Calculated properties

r2SCAN with HSE06 band edges run on Y3AlO6 (space group Cmc21, #36), O self-interstitial (O(i)), in the growth that favours it most finished: defect formation energy at the valence band maximum (q = +2) = 1.08 eV
r2SCAN with HSE06 band edges run on Sr2TaN3 (space group C2/c, #15), Ta self-interstitial (Ta(i)), in the growth that favours it most finished: defect formation energy at the valence band maximum (q = +2) = -0.60 eV
r2SCAN with HSE06 band edges run on V2O5 (space group Cc, #9), Si at the vanadium position (Si(V)), site 4a at 0 0.13 0, in the growth that favours it most finished: defect formation energy at the valence band maximum (q = 0) = 2.41 eV, defect formation energy at the valence band maximum (q = -1) = 3.18 eV
r2SCAN+rVV10 with HSE06 band edges run on AcBi3S6 (space group P21/m, #11), Mn at the Bi position (MnBi), site 2e at 0.34 0.25 0.9, in the growth that favours it most (remark: further charges may be stable) finished: defect formation energy at the valence band maximum (q = +4) = -0.06 eV, defect formation energy at the valence band maximum (q = +3) = 0.09 eV, defect formation energy at the valence band maximum (q = +1) = 0.43 eV, defect formation energy at the valence band maximum (q = 0) = 0.90 eV
r2SCAN+rVV10 with HSE06 band edges run on Ta6O13(TeO3)2 (space group P63/m, #176), Ta on the Te site (TaTe), in the growth that favours it most (remark: further charges may be stable) finished: defect formation energy at the valence band maximum (q = +1) = -1.49 eV
r2SCAN with HSE06 band edges run on BaAl(BO3)F2 (space group P-62c, #190), vanadium at the Al position, in the growth that favours it most finished: defect formation energy at the valence band maximum (q = +2) = -4.91 eV, defect formation energy at the valence band maximum (q = +1) = -2.95 eV, defect formation energy at the valence band maximum (q = 0) = 0.57 eV, defect formation energy at the valence band maximum (q = -1) = 6.37 eV, defect formation energy at the valence band maximum (q = -2) = 14.44 eV
r2SCAN with HSE06 band edges run on cubic Sc2O3 (space group Ia-3, #206), O self-interstitial (O(i)), in the growth that favours it most finished: defect formation energy at the valence band maximum (q = +2) = 1.25 eV, defect formation energy at the valence band maximum (q = +1) = 1.47 eV
r2SCAN with HSE06 band edges run on rhombohedral BaTiO3 (space group R3m), Ni on Ti's site, in the growth that favours it most finished: defect formation energy at the valence band maximum (q = +2) = 0.18 eV
r2SCAN with HSE06 band edges run on Nb2O5 (space group P1), C on O's site, site 1a at 0.44 0.32 0.56, in the growth that favours it most finished: defect formation energy at the valence band maximum (q = +2) = 2.96 eV, defect formation energy at the valence band maximum (q = +1) = 4.29 eV, defect formation energy at the valence band maximum (q = -1) = 7.01 eV, defect formation energy at the valence band maximum (q = -2) = 8.77 eV
r2SCAN with HSE06 band edges run on Cu2HgSiSe4 (space group Pmn21, #31), Hg on the Cu site (HgCu), in the growth that favours it most (remark: further charges may be stable) finished: defect formation energy at the valence band maximum (q = -1) = 2.33 eV
r2SCAN with HSE06 band edges run on BaTiF6 (space group R-3m, #166), Al at the Ti position (AlTi), in the growth that favours it most (remark: further charges may be stable) finished: defect formation energy at the valence band maximum (q = 0) = 0.66 eV, defect formation energy at the valence band maximum (q = -1) = 3.45 eV
r2SCAN with HSE06 band edges run on Ca5ZnO6 (space group C2/m, #12), Cl at the O position (ClO), site 8j at 0.24 0.34 0.75, in the growth that favours it most (remark: further charges may be stable) finished: defect formation energy at the valence band maximum (q = +1) = -1.40 eV
r2SCAN with HSE06 band edges run on BaNbSbO6 (space group P-31c, #163), N at the O position (NO), in the growth that favours it most finished: defect formation energy at the valence band maximum (q = +2) = 0.37 eV
r2SCAN with HSE06 band edges run on La2SiO4Se (space group Pbcm, #57), N at the O position (NO), site 8e at 0.45 0.23 0.62, in the growth that favours it most finished: defect formation energy at the valence band maximum (q = 0) = 1.25 eV
r2SCAN with HSE06 band edges run on Y4Ga2O9 (space group P21/c), interstitial O, in the growth that favours it most finished: defect formation energy at the valence band maximum (q = +3) = 0.90 eV, defect formation energy at the valence band maximum (q = +2) = 0.48 eV, defect formation energy at the valence band maximum (q = +1) = 0.44 eV
r2SCAN with HSE06 band edges run on Ba3Sc4O9 (space group R-3m, #166), Ba on the Sc site (BaSc), site 6c at 0 0 0.16, in the growth that favours it most (remark: further charges may be stable) finished: defect formation energy at the valence band maximum (q = 0) = 2.70 eV, defect formation energy at the valence band maximum (q = -1) = 4.03 eV
r2SCAN with HSE06 band edges run on Sc2(CN2)3 (space group R-3c, #167), Mn at the Sc position (MnSc), in equilibrium with the phases into which the crystal would decompose finished: defect formation energy at the valence band maximum (q = +1) = -0.26 eV, defect formation energy at the valence band maximum (q = 0) = 1.28 eV
r2SCAN with HSE06 band edges run on BaNiO2 (space group Cmcm, #63), Mn at the Ni position (MnNi), in the growth that favours it most finished: defect formation energy at the valence band maximum (q = +1) = -0.35 eV, defect formation energy at the valence band maximum (q = 0) = 0.92 eV
r2SCAN+rVV10 with HSE06 band edges run on kawazulite (Bi2Te2Se), Mn at the Bi position (MnBi), in the growth that favours it most finished: defect formation energy at the valence band maximum (q = +1) = 0.80 eV, defect formation energy at the valence band maximum (q = 0) = 0.85 eV, defect formation energy at the valence band maximum (q = -1) = 0.96 eV
r2SCAN+rVV10 with HSE06 band edges run on Mg2Al2Se5 (space group P-3m1, #164), Mn at the Mg position (MnMg), in the growth that favours it most finished: defect formation energy at the valence band maximum (q = +3) = -0.10 eV, defect formation energy at the valence band maximum (q = +2) = -0.66 eV, defect formation energy at the valence band maximum (q = +1) = -0.45 eV, defect formation energy at the valence band maximum (q = 0) = 0.11 eV
r2SCAN with HSE06 band edges run on BaGeOF4 (space group Pbcm, #57), O self-interstitial (O(i)), in the growth that favours it most finished: defect formation energy at the valence band maximum (q = +2) = 1.52 eV, defect formation energy at the valence band maximum (q = +1) = 1.65 eV
r2SCAN with HSE06 band edges run on Ca2PdO4 (space group Pbam), interstitial Ca, in equilibrium with the phases into which the crystal would decompose (remark: further charges may be stable) finished: defect formation energy at the valence band maximum (q = +2) = 1.79 eV
r2SCAN+rVV10 with HSE06 band edges run on CuAu-I-type Ga2SbAs, Sb self-interstitial (Sb(i)), in the growth that favours it most finished: defect formation energy at the valence band maximum (q = +1) = 2.72 eV, defect formation energy at the valence band maximum (q = 0) = 3.05 eV, defect formation energy at the valence band maximum (q = -1) = 3.41 eV
r2SCAN with HSE06 band edges run on RbNdMo2O8 (space group Pbcn), interstitial O, in the growth that favours it most finished: defect formation energy at the valence band maximum (q = +1) = 0.73 eV